Computed values

Si(111), with one H on each top Si atom, etch step Cl(g) → Cl (on the site's own Si), with the surface's Si-Si (the named bond) parted (the first reaction of Cl• near the Si-Si back bond of (*Si)2SiCl2; once the site has reacted with 1 HCl), 1.15 nm² cell
functional: r2SCAN+rVV10
remark: this method missed its lab check on barriers; a barrierless path may exist; another bond may react more easily; its electronic state is in doubt; semilocal DFT tends to lower or remove radicals' barriers; the etchant has already bound at the start; the path was followed in a higher electronic state; the saddle covers only part of the step; the saddle may be that of another motion
backward reaction barrier: 0.65 eV

a Si dangling bond (backed by two Si and one O) near the interface of HfO2/SiO2 on Si(001), 0.5 Å into the Si from interface 4, the lower (001) face of Si against SiO2, total charge 0, reaction: Si-H + H2O → Si-OH + H2
functional: RPBE
remark: one path at one site in one model; more than one step, with one saddle converged; the products have a lower arrangement; not checked against measurements
activation energy for the reverse reaction, Ea,r: 1.33 eV

SiO2 on Si0.75Ge0.25(001) strained to the silicon lattice, Si dangling bond (backed by two Si and one Ge, a centre of the Pb family) near the interface, 0.9 Å into the Si0.75Ge0.25 from interface 1, total charge 0, reaction: Si-H + H2O → Si-OH + H2
functional: RPBE
remark: one path at one site in one model; an end point may not be fully relaxed; not checked against measurements
activation energy for the reverse reaction, Ea,r: 1.72 eV

surface-fluorinated β-Ga2O3(010), 11.6 F nm⁻², ligand transfer F* + AlCl(CH3)2 → Cl* + AlF(CH3)2, which hands Cl to a top Ga atom (originally bonded to 3 F and 2 O; already with 1 Cl in place of as many F), 1.37 nm² slab cell
functional: RPBE//r2SCAN+rVV10
remark: r2SCAN+rVV10 missed its lab check on barriers; a higher saddle may lie on the way; other bonds change too; the surface is metastable, as it has a lower form
energy barrier of the back reaction from the adsorbed products: 0.65 eV